clean Cu(111), reaction Et2S2 → C2H5S* + C2H5S* (Et2S2 = diethyl disulfide), 0.88 nm² supercell by RPBE//r²SCAN+rVV10 (remark: r2SCAN+rVV10 missed its lab check on barriers; crowded by its periodic images) => activation barrier from the adsorbed state 0.27 eV, apparent barrier (transition state vs. separated reactants) 0.56 eV
GaN (P63mc), interstitial Mg at the threading mixed (a+c) dislocation, Burgers vector 1/3⟨11-23⟩, line along [0001], glide plane (1-100), lowest core structure found, one defect per 10.4 Å of line by HSE06 on r²SCAN geometries (remark: the same calculation in r2SCAN missed its lab check in Si; the core shifts or is rebuilt, so it depends on the defects' spacing; may not be converged with the cell's size; the clean core glided as it trapped holes) => binding energy to the dislocation (positive = attractive) at a Fermi level 1 eV above the VBM 3.60 eV, binding energy to the dislocation (positive = attractive) at a Fermi level 2.79 eV above the VBM 6.22 eV
NiCuSb2 (P-3m1) by r²SCAN with spin–orbit coupling (remark: not checked against measurements) => ħ²ω_p² (Drude, E ∥ a) 43.1 eV², squared Drude plasma frequency (ħω_p)² along c 25.7 eV²
hexagonal LiIr (P-6m2, #187), crystal structure from r2SCAN by HSE06 + Boltzmann transport with a constant mean free path (remark: the same calculation in r2SCAN missed its lab check; so anisotropic that a polycrystal's value can lie far from the mean; numerically unsure, as it hardly conducts in one direction) => nH(295 K) from the magnitude of the mean Hall coefficient 2.12 ×10²² cm⁻³
diamond cubic Si (Fd-3m), F on Si's site by r²SCAN with HSE06 band edges => (0/1+) defect level above the top of the valence band 0.48 eV, (0/1+) defect level below the bottom of the conduction band 0.66 eV, (1−/0) defect level above the top of the valence band 1.01 eV, (1−/0) defect level below the bottom of the conduction band 0.13 eV
conversion of singlet distorted octahedral [ZrBr(OH)3(H2O)2] to singlet trigonal bipyramidal [ZrBr(OH)3(H2O)] in aqueous solution, water gained or lost referenced to the liquid by PBE0-D3(BJ)/SMD//B3LYP-D4 with no outer waters (remark: not checked against measurements) => standard Gibbs energy change (ΔG°, 25 °C) 21.1 kJ mol⁻¹
H3PO4-mediated Si–O cleavage in the Si(OH)3-OAs(OH)2 model of arsenic-doped oxide in aqueous solution, extra explicit waters: 3, etchant: 1 M, mechanism: associative by LC-ωPBE-D3(BJ)/SMD//B3LYP-D4 (remark: this method missed its lab check) => Gibbs free energy barrier at 25 °C (largest rise from the reactants or any preceding minimum) 63.2 kJ mol⁻¹, log10 of the Eyring rate constant per bond (s⁻¹) at 25 °C and 1 M etchant 1.7
amorphous InGaZnO4, Ga atom (neighbours O at 1.85 and 1.89 Å; H at 1.55 Å; nearest metal Zn at 2.69 Å; 1.55 Å from the defect) at an O vacancy holding one H (charge 0; as H on metal; the missing O was bonded to 1 In, 1 Ga and 1 Zn; nearest metals Ga at 1.6 Å, In at 1.8 Å, Ga at 2.6 Å, Ga at 3.5 Å and Ga at 3.6 Å) by DFT (r2SCAN) (remark: a learned potential made the glass; the structure isn't a minimum in HSE06; this form is never the stable one in HSE06) => site-projected s spin magnetisation (PAW sphere) 0.003 electrons, p-projected spin density integrated over the atomic PAW sphere 0.122 electrons, local d spin magnetization in the PAW sphere 0.016 electrons
AlCl3 on Ge(110) whose top Ge atoms each carry one H, molecularly adsorbed at 0.74 per nm² by rev-vdW-DF2//r²SCAN+rVV10 (remark: not checked against measurements; counts from the monomer, though the vapour can be largely dimers) => electronic adsorption energy ΔE_ads, exothermic negative -0.72 eV
the reaction TiCpCl3* → Ti(cyclo[CCHCHCHCH])Cl3* + H* on Si-terminated C54-TiSi2(111) precovered with 8.8 Cl per nm², 1.36 nm² cell by harmonic transition-state theory on optB88-vdW//rev-vdW-DF2 (remark: the same calculation in rev-vdW-DF2 missed its lab check on clean surfaces' barriers; the barrier may be too high, as the path starts above the reactants' lowest state; the surface itself rearranges; counts from the reactant's rearranged layer; the top may be too high, as its layer is in a higher form than the reactant's; the search may have missed a lower arrangement of the layer; may include a further rebuilding of the surface; may be too fast, as any rise to the separated fragments isn't counted) => log10(sr) at 300 °C, with sr the reactive sticking coefficient without blocking by the layer -19.6
intact Zn–O bond near the amorphous SiO2/amorphous InGaZnO4 interface, 0.6 Å into the amorphous SiO2 from interface 1, total charge 0, reaction: Zn-O + HCl → Zn-Cl + H-O by hybrid DFT (HSE06) (remark: one path at one site in one model; not checked against measurements) => Ea (forward) 2.56 eV, backward barrier 0.34 eV, reaction energy, ΔE 2.22 eV
bare Co(0001), reaction Ru(tmm)(CO)3 → C7H5O3Ru* + H* (by C-H scission; Ru(tmm)(CO)3 = tricarbonyl(trimethylenemethane)ruthenium) at a full inhibitor layer of ethanol (bound by EtOH → C2H5O* + ½ H2; 5.4 per nm²), less one molecule per cell,, 1.47 nm² cell, gas at 10 Pa by transition-state theory on optB88-vdW//r²SCAN+rVV10 (remark: not checked against measurements; assumes that the H is carried off; from a constrained structure, not a true saddle; the inhibitors move aside, over an unknown barrier; the reference layer relaxed to a lower form; the top may be a constrained point on the way into the layer; with estimated vibrations) => lg(r_net / s⁻¹) per site, competing pathways excluded, T = 150 °C -6.3, lg(r_net / s⁻¹) per site, competing pathways excluded, T = 250 °C -5.5, lg(r_net / s⁻¹) per site, competing pathways excluded, T = 350 °C -4.9
gas-phase reaction BiI3 + NH3 → BiI2(NH2) + HI by PBE0-D3(BJ) (remark: not checked against measurements) => ΔH(298 K) of reaction 124.4 kJ mol⁻¹, entropy of reaction at 298 K and 1 bar 19 J/(mol K)
2H-tungsten diselenide (P63/mmc, #194), chlorine atom occupying a selenium lattice site neighboring a chlorine atom occupying a selenium lattice site, 2H polytype, at the measured lattice, charge 0, atom: W with 2 Cl at 2.52 to 2.53 Å, 4 Se at 2.55 Å and 2 W at 2.92 Å, 2.5 Å from the defect by r²SCAN ΔSCF (remark: such values missed their lab check, which had only other elements) => ΔEB(W 4f) relative to the perfect crystal 0.30 eV, initial-state contribution to the W 4f core-level shift relative to the perfect crystal 0.39 eV, final-state contribution to the W 4f core-level shift relative to the perfect crystal -0.09 eV
NH2 on S's site in free-standing monolayer 2H-WS2 by hybrid DFT (HSE06) (remark: such sites, shapes and spins missed their lab check) => total spin moment, charge state +1 0.0 Bohr magnetons, total spin moment, charge state 0 1 Bohr magnetons, total spin moment, charge state -1 0.0 Bohr magnetons
cubic cobalt aluminide (CoAl) (Pm-3m, #221), self-supporting film (orientation (100), thickness 2.96 nm), 21-layer slab, Al-terminated on both sides by r²SCAN on rescaled PBEsol geometries (remark: not checked against measurements) => energy ΔE above the bulk crystal at T = 0 K with Al metal as the reservoir for atoms in excess of stoichiometry 0.062 eV per atom, surface energy per nominal area at 0 K (excess atoms referenced to Al metal) 1.30 J m-2
Nb(110) with 3.3 Cl per nm² on its terrace, etch step *NbOCl + *Cl → NbOCl2(g) (the Nb is an adatom, and takes Cl from the terrace), 1.23 nm² cell by transition-state theory on RPBE//r²SCAN+rVV10 (remark: not checked against measurements; the products lie above the transition state) => log10 of the rate constant for crossing the barrier (in s⁻¹) at 25 °C 5.8, log10 of the rate constant for crossing the barrier (in s⁻¹) at 250 °C 8.9, log10 of the rate constant for crossing the barrier (in s⁻¹) at 600 °C 10.5
bare (100) face of TiN, N atom (bonded to N and 5 Ti of the surface) of adsorbed atomic N, 0.86 nm⁻² coverage by RPBE ΔSCF on r²SCAN+rVV10 geometries (remark: its lab check passed, but had no case like this; a bond of the surface opens) => binding energy Eb of the nitrogen 1s level with respect to the Fermi energy after calibration to one experimental line 398.34 eV, binding energy offset of the nitrogen 1s photoemission peak from the substrate's own peak 1.12 eV
regular Si-N bond near the interface of nitrided SiO2 on Si(001), 1.5 Å into the amorphous SiO2 from interface 1, total charge 0, reaction: Si-N + HF → Si-F + H-N by hybrid DFT (HSE06) (remark: one path at one site in one model; may include a change elsewhere in the stack; not checked against measurements) => IS energy referenced to the separated reactants, neutral site and gas-phase HF 0.41 eV, final-state energy relative to the isolated neutral site and gas-phase HF -0.25 eV
isolated neutral Fe–Cd diatomic system, lowest state found, head-on (180° c.m. scattering), c.m. energies by scalar-relativistic Hartree-Fock (remark: not checked against measurements) => minimum approach distance at an energy of 1000 eV 0.609 angstrom, minimum approach distance at an energy of 3000 eV 0.4335 angstrom
gaseous InHBr2⁻, doublet, anion of: dibromohydridoindium by ωB97X-D3(BJ) => harmonic vibrational frequency of mode 1 of 6 (ascending order) 59 cm^-1, harmonic vibrational frequency of mode 2 of 6 (ascending order) 198 cm^-1, harmonic vibrational frequency of mode 3 of 6 (ascending order) 202 cm^-1, harmonic vibrational frequency of mode 4 of 6 (ascending order) 431 cm^-1, harmonic vibrational frequency of mode 5 of 6 (ascending order) 447 cm^-1, harmonic vibrational frequency of mode 6 of 6 (ascending order) 1587 cm^-1
wet-etch step in which aqueous H2PO4⁻ breaks the Zr-O bond of the ZrO2 cluster model Zr(OH)3-OZr(OH)3, 3 additional explicit waters, etchant concentration 1 mol/L, via initial coordination of the entering group to the metal by ωB97M-V/C-PCM//B3LYP-D4 (remark: this method missed its lab check; includes the metal's uptake of water; the metal may hold too few waters; forms with a further bridge, which can be much lower, were left out) => G_rel of the reactant complex (RC) at 25 °C, with the infinitely separated reactants set to zero -96.9 kJ mol⁻¹, G_rel of the 1st TS (forming Zr–O bond, 25 °C, zero at separated reactants) -57.0 kJ mol⁻¹, free energy of intermediate 1 (bond not yet cleaved, new ligand other than water bound to the metal) at 25 °C with respect to the separated reactants -155.1 kJ mol⁻¹, ΔG‡(TS2, H transfer) measured from the separated reactants at 25 °C -92.8 kJ mol⁻¹, Gibbs free energy of the second intermediate (bond intact, new non-water ligand on the metal) relative to the separated reactants at 25 °C -132.3 kJ mol⁻¹, Gibbs energy ΔG of transition state 3 (zirconium–oxygen bond formation) at 25 °C with respect to the reactants at infinite separation -138.7 kJ mol⁻¹
VSi2 (P6222), free-standing 0.63 nm thick (0001) film, 3 atomic layers by DFT (r2SCAN) (remark: not checked against measurements; magnetic here, unlike the bulk, perhaps spuriously) => excess energy with respect to bulk at 0 K 0.513 eV per atom, excess energy normalized by the nominal surface area at 0 K 2.08 J m-2
Gd/Ce co-doped HfO2 (6.25/3.12 cat.%, antipolar o-phase, Pbca) with 1.56% of its O sites vacant for charge balance, stress-free, Hf29Gd2CeO63 SQS supercell, one configuration by r²SCAN+rVV10 => effective number of nearest neighbors of Gd 6.7, mean Gd bond length 2.304 angstrom, effective number of nearest neighbors of Hf 6.7, mean Hf bond length 2.131 angstrom, effective number of nearest neighbors of Ce 6.7, mean Ce bond length 2.279 angstrom